DFT results

crystal & space group & system & method & formation energy [eV/atom] & lab value \\
\hline
Ti2WZn & Fm-3m & - & r2SCAN & -0.08 & - \\
Ag2SiS3 & Cc & - & r2SCAN+rVV10 & -0.46 & - \\
Na2ZrSe3 & C2/m & - & HSE06 & -1.48 & - \\
Rb2Ti3InBi4 & R-3m & - & r2SCAN+rVV10 & -0.38 & - \\
MnCo8 & I4/mmm & - & r2SCAN & -0.01 & - \\
In5Zr5Nb4N6 & P3m1 & - & r2SCAN & -1.11 & - \\
Ag4Zn7Al4GeTe16 & P-4 & - & HSE06 & -0.49 & - \\
Hf4Ir2Pd2Sn2SbAs & R3m & - & MS2 & -0.79 & - \\
GaAl3O6 & Pc & - & r2SCAN & -2.90 & - \\
Zn4Be3H4Te5 & P1 & - & r2SCAN+rVV10 & -0.34 & - \\
Cs2CaF4 & I4/mmm & - & r2SCAN & -3.49 & - \\
La9Ni5O19 & Fmm2 & - & HSE06 & -2.79 & - \\
Ti2PtB2 & Cmmm & - & r2SCAN & -1.02 & - \\
TiMoSiO4(PO4)2 & P-1 & - & r2SCAN+U+rVV10 & -2.54 & - \\
LiSr2BiSe & P6_3/mmc & - & r2SCAN & -1.51 & - \\
CaTe3 & P4/mmm & - & r2SCAN+rVV10 & -0.89 & - \\
HgAl2O4 & Fd-3m & - & HSEsol & -2.34 & - \\
Hf11Ti35BeAl & Pm & - & r2SCAN & 0.02 & - \\
LiAc3MnO6 & R-3c & - & r2SCAN0 & -3.10 & - \\
Hf8N & P2/m & - & r2SCAN & -0.46 & - \\
Cu2HfO3 & Cm & - & HSE06 & -2.00 & - \\
CoCu6Ga8 & Pm-3m & - & r2SCAN & -0.01 & - \\
Ti3SnO8 & P2 & - & r2SCAN+U & -2.95 & - \\
Li2CuSiS4 & Pmn2_1 & - & r2SCAN & -0.92 & - \\
Cu6IrO8 & P2/m & - & r2SCAN & -0.67 & - \\
Cu4Ga3IrTe8 & P-4 & - & r2SCAN & -0.21 & - \\
Zn2Ga2S5 & P1 & - & r2SCAN & -0.88 & - \\
Ag2HfO3 & C2/m & - & r2SCANh & -1.95 & - \\
anatase-type zirconia & - & - & PBEsol & -3.47 & ZrO2 (phase not stated): formation enthalpy -1101.3 kJ/mol (298 K) \\
CaHf(PO4)2 & C2/m & - & HSE06 & -2.95 & - \\
Na9O3(PO4) & P-4m2 & - & PBEsol & -1.46 & - \\
In11GaGe6Te36 & P1 & no spin & r2SCAN+rVV10 & -0.15 & - \\